{"compound": "o-HfO₂", "space_group": "Pca2₁, #29", "system": "F_{O}-F_{O}, charge -1, spin 1/2, on the O site with 3 Hf at a mean 2.10 Å and the O site with 4 Hf at a mean 2.18 Å, about C1 symmetry, nucleus: F with 3 Hf at 2.12 to 2.30 Å, 1 F at 2.24 Å and 2 O at 2.32 to 2.43 Å, part of the defect, 3.28 Å from the atom with the most spin", "method": "HSE", "remark": "this charge is never the stable one; the electron may be partly the host's own", "net spin on the atom (in its Voronoi cell) [electrons]": 0.019, "net s spin on the atom (in its PAW sphere) [electrons]": 0.001, "net p spin on the atom (in its PAW sphere) [electrons]": 0.003}
{"compound": "rutile SnO₂", "space_group": "P4₂/mnm, #136", "system": "N_{O}-Sb_{Sn}, charge +1, spin 1/2, about Cs symmetry, nucleus: Sn with 5 O at 2.02 to 2.07 Å and 1 N at 2.14 Å, 2.14 Å from the atom with the most spin", "method": "PBEsol on HSE06 geometries", "net spin on the atom (in its Voronoi cell) [electrons]": -0.004}
{"compound": "rutile GeO₂", "space_group": "P4₂/mnm, #136", "system": "Os_{Ge}, charge 0, spin 1, about D2h symmetry, nucleus: Os with 6 O at 1.95 to 1.97 Å, part of the defect and with the most spin", "method": "DD-PBE0 on HSE06 geometries", "net spin on the atom (in its Voronoi cell) [electrons]": 1.448}
{"compound": "alpha-quartz SiO₂", "system": "Al_{Si}-Naᵢ, charge +1, spin 1/2, about C1 symmetry, nucleus: Si with 4 O at 1.59 to 1.68 Å, 1.68 Å from the atom with the most spin", "method": "PBEsol on HSE06 geometries", "remark": "HSE06, which gave the structure, may spread the hole too far", "net spin on the atom (in its Voronoi cell) [electrons]": -0.006}
{"compound": "InP", "system": "In_{P}, charge 0, spin 1, about C3v symmetry, nucleus: P with 4 In at 2.56 to 2.57 Å, 4.19 Å from the atom with the most spin, mean of 6 alike", "method": "PBEsol on HSE06 geometries", "net spin on the atom (in its Voronoi cell) [electrons]": 0.072}
{"compound": "hafnon (HfSiO₄)", "system": "P_{Si}-P_{Si}, charge -1, spin 1/2, about C1 symmetry, nucleus: P with 4 O at 1.68 to 1.74 Å and 1 P at 2.23 Å, part of the defect and with the most spin", "method": "PBEsol on HSE06 geometries", "remark": "this charge is never the stable one", "net spin on the atom (in its Voronoi cell) [electrons]": 0.405}
{"compound": "ZrSiO₄", "space_group": "I4₁/amd, #141", "system": "F_{O}, charge 0, spin 1/2, about Cs symmetry, nucleus: F with 1 Si at 1.65 Å and 1 Zr at 2.28 Å, part of the defect, 2.83 Å from the atom with the most spin", "method": "HSE", "remark": "this charge is never the stable one", "net spin on the atom (in its Voronoi cell) [electrons]": 0.058, "net s spin on the atom (in its PAW sphere) [electrons]": 0.005, "net p spin on the atom (in its PAW sphere) [electrons]": 0.009}
{"compound": "hexagonal La₂O₃", "system": "Ti_{La}, charge 0, spin 1/2, about Cs symmetry, nucleus: La with 7 O at 2.34 to 2.77 Å, 3.44 Å from the atom with the most spin", "method": "HSE", "net spin on the atom (in its Voronoi cell) [electrons]": 0.004, "net d spin on the atom (in its PAW sphere) [electrons]": 0.002, "net f spin on the atom (in its PAW sphere) [electrons]": 0.002}
{"compound": "4H-SiC", "system": "Ga_{Si}-Sc_{Si}, 4H polytype, charge -1, spin 1/2, on the hexagonal site of Si and the quasi-cubic site of Si, about Cs symmetry, nucleus: Si with 4 C at 1.87 to 1.89 Å, 4.51 Å from the atom with the most spin, mean of 2 alike", "method": "PBEsol on HSE06 geometries", "net spin on the atom (in its Voronoi cell) [electrons]": 0.008}
{"compound": "GaAs", "system": "B_{Ga}-V_{Ga}, charge -1, spin 1, about Cs symmetry, nucleus: Ga with 4 As at 2.44 to 2.50 Å, 4.32 Å from the atom with the most spin, mean of 2 alike", "method": "HSE", "net spin on the atom (in its Voronoi cell) [electrons]": 0.009, "net s spin on the atom (in its PAW sphere) [electrons]": -0.002, "net p spin on the atom (in its PAW sphere) [electrons]": 0.001, "net d spin on the atom (in its PAW sphere) [electrons]": 0.005}
{"compound": "beta-Ga₂O₃", "system": "Hf_{Ga}-Mg_{Ga}, charge +1, spin 1/2, on the Ga site with 6 O at a mean 2.00 Å and the Ga site with 6 O at a mean 2.00 Å, about C1 symmetry, nucleus: Mg with 6 O at 1.98 to 2.12 Å, part of the defect, 2.12 Å from the atom with the most spin", "method": "HSE", "net spin on the atom (in its Voronoi cell) [electrons]": -0.004, "net s spin on the atom (in its PAW sphere) [electrons]": -0.001, "net p spin on the atom (in its PAW sphere) [electrons]": -0.001}
{"compound": "zinc-blende SiGe", "space_group": "F-43m", "system": "Cr on Si's site, an ordered alloy, charge 0, spin 1, about Td symmetry, nucleus: Si with 4 Ge at 2.40 Å, 6.79 Å from the atom with the most spin, mean of 12 alike", "method": "DD-PBE0 on HSE06 geometries", "remark": "may be spin-contaminated", "net spin on the atom (in its Voronoi cell) [electrons]": 0.000}
{"compound": "GaP", "system": "Cd_{Ga}-O_{P}, charge -1, spin 1/2, about C3v symmetry, nucleus: P with 4 Ga at 2.36 to 2.38 Å, 6.08 Å from the atom with the most spin, mean of 6 alike", "method": "r²SCAN on HSE06 geometries", "remark": "this charge is never the stable one; probably depends on the cell's size", "net spin on the atom (in its Voronoi cell) [electrons]": 0.010}
{"compound": "monoclinic ZrO₂", "space_group": "P2₁/c, #14", "system": "Ti_{Zr}-V_{O}, charge +1, spin 1/2, on the O site with 3 Zr at a mean 2.09 Å, about C1 symmetry, nucleus: Zr with 7 O at 2.07 to 2.31 Å, 3.34 Å from the atom with the most spin", "method": "PBEsol on HSE06 geometries", "net spin on the atom (in its Voronoi cell) [electrons]": 0.007}
{"compound": "diamond (C)", "system": "Pd_{C}, charge -1, spin 3/2, about Td symmetry, nucleus: Pd with 12 C at 1.87 to 2.58 Å, part of the defect and with the most spin", "method": "PBEsol on HSE06 geometries", "net spin on the atom (in its Voronoi cell) [electrons]": 0.793}
{"compound": "ordered Hf₀.₅Zr₀.₅O₂", "space_group": "Pc, #7", "system": "Al_{Hf}-F_{O}, polar orthorhombic phase, Hf and Zr in alternate (001) planes, charge +1, spin 1/2, on the O site with 2 Hf and 1 Zr at a mean 2.11 Å, about C1 symmetry, nucleus: Al with 5 O at 1.84 to 1.96 Å, part of the defect, 1.96 Å from the atom with the most spin", "method": "PBEsol on HSE06 geometries", "remark": "a lower, rearranged state exists", "net spin on the atom (in its Voronoi cell) [electrons]": -0.007}
{"compound": "corundum (Al₂O₃)", "system": "Ca_{Al}-Cuᵢ, charge +2, spin 1, about C1 symmetry, nucleus: O with 4 Al at 1.90 to 2.13 Å and 1 Cu at 1.92 Å, 1.92 Å from the atom with the most spin", "method": "r²SCAN on HSE06 geometries", "net spin on the atom (in its Voronoi cell) [electrons]": 0.163}
{"compound": "wurtzite AlN", "space_group": "P63mc", "system": "Ge on Al's site next to a vacancy of Al, charge +1, spin 3/2, about Cs symmetry, nucleus: Al with 4 N at 1.87 to 1.88 Å, 1.88 Å from the atom with the most spin, mean of 2 alike", "method": "HSE", "net spin on the atom (in its Voronoi cell) [electrons]": 0.001, "net s spin on the atom (in its PAW sphere) [electrons]": -0.003, "net p spin on the atom (in its PAW sphere) [electrons]": -0.005, "net d spin on the atom (in its PAW sphere) [electrons]": 0.005}
{"compound": "β-Si₃N₄", "system": "Ag_{Si}, charge -1, spin 1, about Cs symmetry, nucleus: Ag with 4 N at 2.02 to 2.08 Å, part of the defect and with the most spin", "method": "PBEsol on HSE06 geometries", "net spin on the atom (in its Voronoi cell) [electrons]": 0.577}
{"compound": "cubic Y₂O₃", "system": "Ge_{Y}-Oᵢ, charge 0, spin 1/2, on the Y site with 6 O at a mean 2.28 Å, about C1 symmetry, nucleus: Y with 7 O at 2.17 to 3.03 Å, 2.17 Å from the atom with the most spin", "method": "r²SCAN on HSE06 geometries", "remark": "this charge is never the stable one", "net spin on the atom (in its Voronoi cell) [electrons]": -0.010}
{"compound": "Ge", "system": "Sb_{Ge}-V_{Ge}, at the measured lattice, charge 0, spin 1/2, about Cs symmetry, nucleus: Ge with 4 Ge at 2.45 to 2.47 Å, 4.09 Å from the atom with the most spin", "method": "HSE", "net spin on the atom (in its Voronoi cell) [electrons]": 0.038, "net s spin on the atom (in its PAW sphere) [electrons]": 0.005, "net p spin on the atom (in its PAW sphere) [electrons]": 0.018, "net d spin on the atom (in its PAW sphere) [electrons]": 0.001}
{"compound": "diamond cubic Si", "space_group": "Fd-3m", "system": "Al on Si's site next to Te on Si's site, charge 0, spin 1/2, about C3v symmetry, nucleus: Te with 3 Si at 2.62 Å and 1 Al at 2.69 Å, part of the defect, 2.62 Å from the atom with the most spin", "method": "DD-PBE0 on HSE06 geometries", "remark": "the cell is far too small for this state", "net spin on the atom (in its Voronoi cell) [electrons]": 0.028}
{"compound": "sinoite (Si₂N₂O)", "system": "Cr_{Si}, charge +1, spin 1/2, about C1 symmetry, nucleus: Si with 1 O at 1.61 Å and 3 N at 1.71 to 1.75 Å, 3.12 Å from the atom with the most spin", "method": "r²SCAN on HSE06 geometries", "net spin on the atom (in its Voronoi cell) [electrons]": 0.008}